Calculated properties

Task: estimate the harmonic transition-state theory on r²SCAN+rVV10//rev-vdW-DF2 result for the reaction Rh(MeCp)* + O* → Rh(cyclo[C(CH2)CHCHCHCH])* + OH* on Rh(100) (remark: the same calculation in rev-vdW-DF2 missed its lab check on barriers; a ligand is bound by another atom than usual; an adsorbate's ring lies on the surface, and has nearly left its metal; the barrier may be far too high, as the path may not begin at the reactant's lowest pose).
Answer: log10 of the forward rate constant in s⁻¹ at 200 °C, per site at unit coverages 0.0, log10 of the forward rate constant in s⁻¹ at 300 °C, per site at unit coverages 2.1 and log10 of the forward rate constant in s⁻¹ at 400 °C, per site at unit coverages 3.6

Task: estimate the harmonic transition-state theory on rev-vdW-DF2 result for Cu(CH3CH(CH3)NC(CH2)NCH(CH3)CH3)* → Cu* + CH3CH(CH3)NC(CH2)NCH(CH3)CH3* at the Al/Cu-terminated η2-CuAl(001) surface, with axes labelled so that b < c < a (remark: this method missed its lab check on barriers).
Answer: log₁₀ of the forward rate constant kf (s⁻¹) at 200 °C 3.2, log₁₀ of the forward rate constant kf (s⁻¹) at 300 °C 5.0, log₁₀ of the forward rate constant kf (s⁻¹) at 400 °C 6.2 and 300 °C reverse rate constant per site at unit coverages, log10(k/s⁻¹) 5.2

Task: estimate the harmonic transition-state theory on optB88-vdW//rev-vdW-DF2 result for adsorbed Cu(acac)2 → adsorbed Cu(CH3C(O)CHC(CH2)O)(acac) + adsorbed H on Al-terminated θ-CuAl2(001) pre-covered by C2H5 at 5.5 nm⁻² (1.83 nm² cell, acac: acetylacetonate) (remark: the same calculation in rev-vdW-DF2 missed its lab check on clean surfaces' barriers; the surface itself rearranges; the layer rearranges into a higher form than its reference, and a lower one may exist; an adsorbed state may be short-lived; it may split as it lands; may be too fast, as any rise to the separated fragments isn't counted).
Answer: log₁₀ of the forward rate constant kf (s⁻¹) at 200 °C 2.4, log₁₀ of the forward rate constant kf (s⁻¹) at 300 °C 4.3 and log₁₀ of the forward rate constant kf (s⁻¹) at 400 °C 5.6

Task: estimate the harmonic transition-state theory on r²SCAN+rVV10//rev-vdW-DF2 result for the reaction Al(CH3)2Cl* → Al(CH3)Cl* + CH3* on Al-terminated RuAl(100) precovered with 1.9 chd per nm² (1.61 nm² cell, chd: 1,3-cyclohexadiene) (remark: the same calculation in rev-vdW-DF2 missed its lab check on clean surfaces' barriers; may be too fast, as any rise to the separated fragments isn't counted).
Answer: log₁₀ of the forward rate constant kf (s⁻¹) at 200 °C 1.5, log₁₀ of the forward rate constant kf (s⁻¹) at 300 °C 3.6, log₁₀ of the forward rate constant kf (s⁻¹) at 400 °C 5.1 and log10 of the reactive uptake coefficient at 300 °C, excluding site blocking by the layer 0.0

Task: estimate the harmonic transition-state theory on optB88-vdW//rev-vdW-DF2 result for the reaction Ir(CH2CHCHCH2)(Cp)* + O* → Ir(CH2CHCCH2)(Cp)* + OH* on Ir(211) precovered with 7.7 O per nm² (1.82 nm² cell) (remark: the same calculation in rev-vdW-DF2 missed its lab check on clean surfaces' barriers; may be too fast, as any rise to the separated fragments isn't counted).
Answer: log10 of the forward rate constant in s⁻¹ at 200 °C, per site at unit coverages 1.1, log10 of the forward rate constant in s⁻¹ at 300 °C, per site at unit coverages 3.3 and log10 of the forward rate constant in s⁻¹ at 400 °C, per site at unit coverages 4.8

Q: What does harmonic transition-state theory on RPBE//rev-vdW-DF2 give for SiH3CH3* dissociation to CH3* and SiH3* on Si-precovered, Si-terminated Mo3Si(110) (8.9 added atoms/nm²) (lateral cell area: 1.35 nm²) (remark: the surface itself rearranges; the reactant is unbound in this method, so this means little)?
A: The log₁₀ of the forward rate constant kf (s⁻¹) at 200 °C is -7.0, the log₁₀ of the forward rate constant kf (s⁻¹) at 300 °C is -4.1 and the log₁₀ of the forward rate constant kf (s⁻¹) at 400 °C is -2.0.

Task: estimate the harmonic transition-state theory on r²SCAN+rVV10//rev-vdW-DF2 result for the bond-breaking step MoO2F2* → MoO2F* + F* on oxygen-precovered molybdenum (110), 10.7 O nm⁻² (lateral cell area: 1.12 nm²) (remark: the same calculation in rev-vdW-DF2 missed its lab check on clean surfaces' barriers; the layer rearranges into a higher form than its reference, and a lower one may exist; the layer has a lower arrangement that the search missed).
Answer: log₁₀ of the forward rate constant kf (s⁻¹) at 200 °C 11.0, log₁₀ of the forward rate constant kf (s⁻¹) at 300 °C 11.3 and log₁₀ of the forward rate constant kf (s⁻¹) at 400 °C 11.5

Q: What does harmonic transition-state theory on RPBE//rev-vdW-DF2 give for the reaction Hf(NH3)Cl3* → Hf(NH3)Cl2* + Cl* on Hf/N-terminated HfN(100)?
A: The log₁₀ of the forward rate constant kf (s⁻¹) at 200 °C is 8.2, the log₁₀ of the forward rate constant kf (s⁻¹) at 300 °C is 8.9, the log₁₀ of the forward rate constant kf (s⁻¹) at 400 °C is 9.4 and the 300 °C reverse rate constant per site at unit coverages, log10(k/s⁻¹) is 6.8.

Q: What does harmonic transition-state theory on rev-vdW-DF2 give for Al(C2H5)3* → Al(C2H5)2* + C2H5* on D0₂₃ ZrAl3(110) (Al-terminated) (remark: this method missed its lab check on barriers; it probably has a faster way to split; the saddle is mainly another motion than the bond's breaking; a reactant or product has no intact minimum; further bonds break past the saddle)?
A: The log₁₀ of the forward rate constant kf (s⁻¹) at 200 °C is 12.2, the log₁₀ of the forward rate constant kf (s⁻¹) at 300 °C is 12.3, the log₁₀ of the forward rate constant kf (s⁻¹) at 400 °C is 12.4 and the log10 of the reactive sticking coefficient at 300 °C is 0.0.

Task: estimate the harmonic transition-state theory on rev-vdW-DF2 result for the dissociation of adsorbed SiBrI3 into adsorbed SiBrI2 and I on Mo/Si-terminated tetragonal MoSi2(110) (remark: this method missed its lab check on barriers; the barrier may be too low, as DFT didn't follow the whole path).
Answer: log₁₀ of the forward rate constant kf (s⁻¹) at 200 °C 9.2, log₁₀ of the forward rate constant kf (s⁻¹) at 300 °C 9.7, log₁₀ of the forward rate constant kf (s⁻¹) at 400 °C 10.1, 300 °C reverse rate constant per site at unit coverages, log10(k/s⁻¹) 2.2 and log10 of the reactive sticking coefficient at 300 °C 0.0

Task: estimate the harmonic transition-state theory on RPBE//rev-vdW-DF2 result for the reaction Ru(C6H6)(chd)* → Ru(chd)* + C6H6* on Ru(10-11) (chd: 1,3-cyclohexadiene) (remark: the path may rise further; only an estimate, as no saddle converged; further bonds break past the saddle).
Answer: log₁₀ of the forward rate constant kf (s⁻¹) at 200 °C 3.0, log₁₀ of the forward rate constant kf (s⁻¹) at 300 °C 4.7, log₁₀ of the forward rate constant kf (s⁻¹) at 400 °C 5.9 and log10 of the reactive sticking coefficient at 300 °C -12.4

Q: What does harmonic transition-state theory on r²SCAN+rVV10//rev-vdW-DF2 give for *AlH3 → *AlH2 + *H on Ni2Al3(10-11) (Al-terminated) (remark: the same calculation in rev-vdW-DF2 missed its lab check on barriers)?
A: The log₁₀ of the forward rate constant kf (s⁻¹) at 200 °C is 8.9, the log₁₀ of the forward rate constant kf (s⁻¹) at 300 °C is 9.8, the log₁₀ of the forward rate constant kf (s⁻¹) at 400 °C is 10.5, the 300 °C reverse rate constant per site at unit coverages, log10(k/s⁻¹) is 9.7 and the log10 of the reactive sticking coefficient at 300 °C is 0.0.